Task: estimate the GGA-PBE result for beta-silicon nitride.
Answer: calculated band gap 4.31 eV
As measured, Si3N4 (amorphous) has a band gap of 5.0 eV (298 K).

Task: estimate the PBEsol0 result for S-site Cl (site 2 of 2) in α-sodium disulfide (doped with 16.7% chlorine).
Answer: calculated gap between filled and empty levels 0.000 eV

Task: estimate the r2SCAN+SOC result for a neutral H interstitial defect in AuSn₄ (C2/c) (30-atom simulation cell, with respect to the elemental phases) (remark: doubtful: it includes the strain energy of another functional's geometry).
Answer: defect formation energy 0.70 eV

Q: What does r²SCAN give for a neutral Sb-on-Pd antisite defect in sudburyite (palladium antimonide) (P6₃/mmc) (supercell of 32 atoms, under antimony-rich conditions) (remark: doubtful: it includes the strain energy of another functional's geometry)?
A: The defect formation energy is 1.72 eV.

Q: What does SevenNet-0 (machine-learned potential) give for BiNaO₂(001) (P2₁/m) (thickness t = 19.4 Å) (remark: doubtful: the cells may differ in a second way, such as a distortion that only some of them made, so their differences needn't come from the stated change)?
A: The surface energy is -0.43 J/m2.

Q: What does GGA-PBEsol give for ilmenite-type potassium metaantimonate(101̄1) (thickness t = 9.1 Å)?
A: The ionization energy is 4.73 eV.

Task: estimate the r2SCAN+D3(BJ) result for a sheet of rhombohedral Sb2Te3 (R-3m) (2 layers).
Answer: mean electron mass 0.10 m_e

Q: What does GGA-PBEsol give for Si substituting for P (site 4 of 4) in In3Ga2P4As (R3m) (8.33% Si)?
A: The calculated widest gap near the Fermi level is 0.517 eV and the calculated gap between filled and empty levels is 0.000 eV.

Q: What does GGA-PBE give for the neutral N self-interstitial in rock-salt gallium nitride (32-atom host supercell) (remark: doubtful: the moment doesn't fit the electron count, so bands are partly filled on this k-mesh)?
A: The net spin moment of the cell is 0.894 μB and the largest spin moment on one atom is 0.156 μB.

Task: estimate the GGA-PBEsol result for GeLi (I4₁/amd).
Answer: lattice constant a 4.016 Å, lattice constant c 22.87 Å, density 4.299 g/cm³, mean distance to the nearest neighbour 2.679 Å and shortest distance between two atoms 2.663 Å
Experimentally, it has a = 4.053, c = 23.282 Å (high-pressure phase, powder). Experimentally, GeLi (I41/a) has a density of 3.75 g/cm³.

Q: What does GGA-PBE give for AsBInN(112̄0) (R3m) (thickness t = 5.2 Å)?
A: The density of states within about 0.2 eV of the Fermi level is 0.121 states/eV per atom.

Task: estimate the non-SCC DFTB+LJ (tight binding) result for a sheet of BN (P-6m2) (4 layers).
Answer: mean electron mass 0.54 m_e

Task: estimate the r²SCAN result for CoCrSi₂(001) (P2₁) (thickness t = 4.5 Å).
Answer: work function 4.10 eV

Q: What does GGA-PBEsol give for Ag₃H₄LiPt₂ (C2) (remark: doubtful)?
A: The mean distance from Li to its nearest neighbour is 2.115 Å.

Q: What does r²SCAN give for Mo₂O₉W (Cmmm)?
A: The volume is 14.9 Å³/atom.

Task: estimate the GGA-PBEsol result for a neutral H interstitial defect in Re₂W (P3̄m1) (24-atom host supercell).
Answer: largest shift of a host atom 0.041 Å

Task: estimate the GGA-PBE result for CsCl-type HgLa.
Answer: energy of formation -0.51 eV/atom

Task: estimate the LDA result for HfMoN₂ (P6̄m2).
Answer: density of states within about 0.2 eV of the Fermi level 0.433 states/eV per atom and mean Fermi velocity 4.725 10⁵ m/s

Q: What does GFN1-xTB (tight binding) give for a neutral Si vacancy (next to 3 C) in CGeSi₂ (P3m1) (32-atom host supercell)?
A: The density of states within about 0.4 eV of the Fermi level is 0.175 states/eV per atom.

Q: What does PBE+D3(BJ) give for a sheet of Se₂SnTe₂Zr (Pm) (layer number N = 1)?
A: The cleavage energy is 0.36 J/m2.

Task: estimate the r2SCAN+rVV10 result for Hf6Co3NiSi6 (Cm).
Answer: volume 14.9 Å³/atom

Task: estimate the LDA result for ordered Ga₀.₂Al₀.₈P (Cm).
Answer: calculated widest gap near the Fermi level 1.512 eV and calculated gap between filled and empty levels 1.512 eV

Q: What does MACE-MPA-0 (machine-learned potential) give for CdLa₂Si (Amm2)?
A: The volume is 29.0 Å³/atom.

Task: estimate the revPBE+D3(BJ) result for Te-site Bi in ordered Cd₀.₅Zn₀.₅Te (P4̄m2) (doped with 25% bismuth) (remark: doubtful).
Answer: net spin moment of the cell 0.084 μB and largest spin moment on one atom 0.034 μB